Computed values

## V$_2$P (space group Pnma, no. 62), r2SCAN-relaxed structure, b < a < c
HSE06 results
areal ballistic conductance for transport normal to the (001) plane: 0.533 ×10¹⁵ S/m²
areal ballistic conductance for transport normal to the (100) plane: 0.642 ×10¹⁵ S/m²
areal ballistic conductance for transport normal to the (010) plane: 0.564 ×10¹⁵ S/m²
areal ballistic conductance for transport normal to the (110) plane: 0.573 ×10¹⁵ S/m²
areal ballistic conductance for transport normal to the (101) plane: 0.599 ×10¹⁵ S/m²
areal ballistic conductance for transport normal to the (011) plane: 0.563 ×10¹⁵ S/m²

## interstitial hydrogen beneath the stepped Ir(211) surface, 1.4 hydrogen atoms per nm², in the most stable of the sites lying up to 2.15 Å under the surface
r2SCAN+rVV10 on rescaled rev-vdW-DF2 geometries results
remark: the same calculation in rev-vdW-DF2 missed its lab check on pure metals
incorporation energy of H with μ_H = ½ E(H$_2$) (gas-phase molecule, negative if exothermic): 0.76 eV
E − E(H on surface): 1.65 eV

## a-HfO$_2$/a-Al$_2$O$_3$ stack, O atom (bonded to 3 Hf at 2.05 to 2.14 Å; 5.8 Å into the amorphous HfO2 from the interface) in a stack
PBEsol ΔSCF on HSE06 geometries results
remark: atoms' shifts narrowly missed their lab check; one small model of the interface
O 1s chemical shift from the average binding energy in the bulk-like region of the amorphous HfO$_2$: -0.34 eV
O 1s XPS shift (initial-state part, referenced to the average peak position inside the amorphous HfO$_2$ film): -0.34 eV
screening contribution to the O 1s binding energy shift relative to the average in the amorphous HfO$_2$ interior: 0.00 eV

## CO on am-Al$_2$O$_3$ with a surface OH concentration of 7.2×10¹⁴ cm⁻², coverage 0.90 × 10¹⁴ cm⁻², molecular state
RPBE-D3//r2SCAN+rVV10 results
remark: not checked against measurements; one small patch, and a learned potential made the glass; the surface is metastable, as it has a lower form
electronic adsorption energy ΔE$_{ads}$, exothermic negative: -0.31 eV

## Ge(001)-(2×1), bare except at the reaction site, reaction PH2* → PH* + H* (decomposition of an adsorbed fragment; the group's H moves to a surface Ge atom that is bonded to its site, and its P atom bonds to a surface Ge atom that is bonded to its site) at neighbouring atoms of two dimers in one row (Ge-PH2 and Ge-H), periodic surface cell, 2.56 nm²
r2SCAN+rVV10 results
E$_{ZPE}$(TS) − E$_{ZPE}$(initial state): -0.07 eV
ZPE correction to the reaction energy: -0.01 eV

## the gas-phase reaction MoCl5 + Si(NH2)(OSiH3)3 → Mo(NHSi(OSiH3)3)Cl4 + HCl, second reactant: a molecular model of an amino group on oxide; surface modeled: silicon oxynitride
transition-state theory with Eckart tunneling on PBE0-D3(BJ)//ωB97X-D3(BJ) results
remark: not checked against measurements
log10 k$_{HPL}$ at 100 °C (k in cm³/molecule/s): -17.5
log10 k$_{HPL}$ at 200 °C (k in cm³/molecule/s): -17.4
log10 k$_{HPL}$ at 300 °C (k in cm³/molecule/s): -17.4
log10 k$_{HPL}$ at 400 °C (k in cm³/molecule/s): -17.3

## wurtzite GaN (space group P63mc), Ga on N's site, charge +1, spin 3/2, about C3v symmetry, nucleus: Ga with 4 Ga at 2.33 to 2.34 Å, part of the defect and with the most spin
r2SCAN on HSE06 geometries results
remark: the isotropic part lacks core polarization; in a test radical the isotropic part was over 25% off the all-electron value
A$_{iso}$(⁶⁹Ga): -127 MHz
axial hyperfine coupling constant b of ⁶⁹Ga (with A∥ = a + 2b): 0.14 MHz

## model 2 of SiO$_2$ on polar 4H-SiC surfaces, C atom (bonded to 1 O at 1.46 Å and 3 Si at 1.90 to 1.92 Å; 0.7 Å into the 4H-SiC from the interface at the C face (000-1) of 4H-SiC) in a stack
HSE06 results
remark: one small model of the interface
ground-state C partial charge from intrinsic atomic orbitals: -0.55 e

## gas-phase reaction Ru(tmm)(CO)2 + Si(OOH)(OSiH3)3 → RuH(OOSi(OSiH3)3)(tmm)(CO)2, second reactant: a molecular model of a hydroperoxide; surface modeled: silica; tmm: trimethylenemethane
PBE0-D3(BJ)//ωB97X-D3(BJ) results
remark: not checked against measurements
enthalpy of the singlet transition state relative to the separated reactants at 298 K: 48.0 kJ/mol

## p(2×1)-O/Mo(110) (0.5 ML, threefold hollow), surface Mo atom (bonded to H, 2 O and 10 Mo; 1.1 Å below the adsorbate-free surface's top heavy atom) beside reacted SiH4 (split into SiH3 (on O) and H (on Mo)), surface coverage 0.89 nm⁻²
r2SCAN on r2SCAN+rVV10 geometries results
remark: other products may be lower
ground-state Bader charge of Mo: 0.60 e
Bader atomic charge q(Mo) in the core-hole final state, hole charge counted: 0.15 e

## (10$\bar{1}$4)-oriented MgCl$_2$ surface, reaction Mg(PEt3)* + PEt3(g) → Mg(PEt3)2* at a top Mg atom (originally bonded to 5 Cl), 1.56 nm^2 surface supercell
RPBE//r2SCAN+rVV10 results
remark: not checked against measurements; a state may be metastable
reaction energy for uptake of the ligand: 1.10 eV

## protolysis transition state (Zn(C2H5)2 + (CH3)2NNH2 → Zn(CH3N(CH3)NH)(C2H5) + C2H6, gas phase), along the singlet reaction coordinate
ωB97X-D3(BJ) results
abs(ν$_{imag}$): 1556 cm^-1
r(Zn–H) for the extra bond linking the two reactants: 1.85 Å
Mayer bond order of the additional Zn–H bond between the two reactants: 0.14
sum of Hirshfeld charges on the atoms of the first reactant: 0.06 e